When B₄NiSc₃ (Immm, no. 71) is calculated with DFT-PBE, the unit cell dimension a is 3.587 Å, the unit cell dimension b is 4.720 Å and the c-axis lattice parameter is 12.30 Å.
When Cd₃Eu₃RhY₇ (P6₃/mmc, no. 194) is calculated with PBE+U, the unit cell dimension a is 9.835 Å and the c-axis lattice parameter is 10.07 Å.
When CGeSi₂ (Pm, no. 6) (biaxially strained by -1.5% in the (001) plane) is calculated with DFT-PBEsol, the unit cell dimension a is 6.118 Å, the unit cell dimension b is 3.352 Å, the c-axis lattice parameter is 8.508 Å, the density ρ is 4.021 g/cm^3, the average nearest-neighbor distance ⟨dNN⟩ is 2.016 Å and the minimum first-shell distance around C is 1.884 Å.
As measured, SrTiO3 (Pm-3m) at ambient pressure has a density of 5.12 g/cm³ (293 K). As measured, SrTiO3 (perovskite, Pm-3m) at ambient pressure has a = 3.905 Å (298 K, cubic or pseudocubic cell). When cubic SrTiO3 (Pm-3m) (at 5 GPa) is calculated with DFT-PBE, the unit cell dimension a is 3.906 Å, the density ρ is 5.111 g/cm^3, the average nearest-neighbor distance ⟨dNN⟩ is 2.115 Å and the average Ti-site bond length (6 nearest neighbors) is 1.953 Å.
We ran DFT-PBE on AlGa (P-3m1, no. 164) (biaxially strained by +2.4% in the (0001) plane) and found that its unit cell dimension a is 2.990 Å, its c-axis lattice parameter is 14.10 Å, its density ρ is 4.413 g/cm^3, its average nearest-neighbor distance ⟨dNN⟩ is 2.887 Å, its minimum first-shell distance around Al is 2.848 Å and its maximum first-shell bond length around aluminum is 2.990 Å.
When O₄TiW (I-4m2, no. 119) (biaxially strained by +2% in the (001) plane) is calculated with DFT-PBE, the unit cell dimension a is 4.009 Å, the c-axis lattice parameter is 8.639 Å, the density ρ is 7.073 g/cm^3, the average nearest-neighbor distance ⟨dNN⟩ is 2.007 Å, the minimum first-shell distance around W is 2.006 Å and the maximum first-shell bond length around tungsten is 2.035 Å.
We ran PBE+D3(BJ) on MoSeTe (P-6m2, no. 187) and found that its unit cell dimension a is 3.378 Å, its c-axis lattice parameter is 13.18 Å, its density ρ is 7.715 g/cm^3, its average nearest-neighbor distance ⟨dNN⟩ is 2.621 Å, its minimum first-shell distance around Se is 2.548 Å and its maximum first-shell bond length around selenium is 2.548 Å.
When Y2ScInN4 (R3m) (-1.2% biaxial strain in the (0001) plane) is calculated with DFT-PBE, the unit cell dimension a is 3.346 Å, the c-axis lattice parameter is 32.81 Å, the density ρ is 6.163 g/cm^3, the average nearest-neighbor distance ⟨dNN⟩ is 2.346 Å, the minimum first-shell distance around Y is 2.381 Å and the maximum first-shell bond length around yttrium is 2.422 Å.